Simulation summary

- a shorted capacitor of wurtzite AlN (0001) between Pt(001) electrodes, 8 cation planes thick, fcc Pt strained to fit the film, abrupt single-domain model: LDA on r2SCAN+rVV10 geometries (remark: the same calculation in r2SCAN+rVV10 missed its lab check; includes any change in the interface's bonding) change in the electron barrier on polarization switching (pointing away from the electrode minus toward it) -0.12 eV
- the aqueous reaction CH3COOH + SiF(NH2)2(NHSiH3) → SiF(NH2)2(OC(O)(CH3)) + SiH3(NH2), undissociated molecules at 1 mol/L in pure water, no explicit solvent: PBE0-D3(BJ)/SMD//B3LYP-D4 (remark: checked against only a few measurements) Gibbs energy of reaction at 25 °C -13.2 kJ/mol
- an O vacancy with added F near the interface of amorphous HfO2 on amorphous SiO2, 0.3 Å into the amorphous HfO2 from interface 1: HSE06 (remark: one site in one model; shallow levels aren't counted; its depth differs with its charge) stable charge with the Fermi level at the VBM of amorphous HfO2 1 e, stable charge with the Fermi level at the CBM of amorphous HfO2 -1 e
- m-HfO2, Ti incorporated on the Hf sublattice, total magnetization (μB): 0 for q = 0, 1 for q = -1: HISS (remark: such values missed their lab check) vertical emission energy if radiative (electron capture at charge 0) 1.51 eV, vertical photoionization energy (electron release from charge -1) 3.77 eV
- zincite (ZnO), Mo incorporated on the Zn sublattice, lowest-energy configuration for each charge state: r2SCAN (remark: not checked against measurements) transition level above valence band (+3/+2) 0.30 eV, pressure coefficient of the transition level's height above the valence band (+3/+2) -39 meV/GPa, pressure coefficient of the transition level's depth below the conduction band (+3/+2) 49 meV/GPa
- reaction CoO(Cp)* → Co(Cp)* + O* on Co(0001): optB88-vdW//rev-vdW-DF2 (remark: this method puts whole depositions too far uphill) reaction energy (each species adsorbed separately) 0.01 eV
- Si(100)-(2×1), with one Cl on each dimer atom, reaction Cl* + SiHCl3 → H* + SiCl4, 1.18 nm² cell, gas at 10 Pa: transition-state theory on ωB97M-V//r2SCAN+rVV10 (remark: r2SCAN+rVV10 missed its lab check on sticking probabilities) Arrhenius activation energy of the reaction from the adsorbed state (250 °C) 2.03 eV, log10 of the rate constant of the reaction from the adsorbed state in s⁻¹ (250 °C) -8.1, log10 of the reverse rate constant in s⁻¹ (250 °C) -8.4, log10 of the reaction probability per collision (250 °C) -22.1
- activated complex in the gas-phase protolytic reaction between MoOF4 and CH3OH that yields MoO(CH3O)F3 and HF, singlet reaction channel: ωB97X-D3(BJ) Mo-F distance (breaking bond) 2.20 Å, Mo-F Mayer bond order (breaking bond) 0.42, H-O distance (breaking bond) 1.19 Å, H-O Mayer bond order (breaking bond) 0.48, Mo-O distance (forming bond) 2.03 Å, Mo-O Mayer bond order (forming bond) 0.68
- gas-phase reaction HfCl2(OiPr)2 → HfCl(OiPr)2 + Cl: a collision-limit estimate on PBE0-D3(BJ) (remark: not checked against measurements) log10 of an upper bound on the high-pressure rate constant in s⁻¹ (200 °C) -39.5, log10 of an upper bound on the high-pressure rate constant in s⁻¹ (300 °C) -29.7, log10 of an upper bound on the high-pressure rate constant in s⁻¹ (400 °C) -22.7
- monoclinic ZrO2(-111) hydroxylated to 4.5 bridged OH groups/nm², S atom (in C2H5S; bonded to C, and to 2 Zr of the surface) of the adsorbed product of the step OH* + EtSH → SEt* + H2O, at a coverage of 0.75/nm²: PBEsol ΔSCF on r2SCAN+rVV10 geometries (remark: its lab check passed, but had no case like this; the product may have lower forms) core-level S 2p3/2 binding energy (from the vacuum level of the adsorbate-free surface, calibrated to one measured line) 166.16 eV
- otherwise bare Si(001)-2×1 with a single-atomic-layer Ge termination, reaction BH* → B* + H* (decomposition of an adsorbed fragment; the group's H moves to a surface Ge atom that is three or more bonds from its site) bridging neighbouring atoms of two dimers in one row (Ge and Ge), surface cell area 2.36 nm²: rev-vdW-DF2//r2SCAN+rVV10 (remark: r2SCAN+rVV10 missed its lab check on barriers; a lower path may exist; a spin crossing wasn't calculated; a state with two lone dangling bonds may have a lower, spin-polarized form; its electronic state is in doubt; the reference surface relaxed to a lower form; the surface rearranged as it relaxed) reverse barrier 0.94 eV
- AlN(10-10) from a bare start, with 3.2 N per nm² substituted, each by 3 Br, reaction N(surface) + 3/2 Br2(g) → 3 Br(surface) + 1/2 N2(g), surface unit cell of 0.93 nm²: r2SCAN+rVV10 (remark: not checked against measurements; a rebuilt layer, which a real surface needn't reach) mean reaction energy (from zero up to this coverage) -4.51 eV